DFT (r2SCAN) gives a (102) slab of tetragonal As2BaNi2 (I4/mmm) (nonmagnetic calculation) a vacuum work function of 3.78 eV.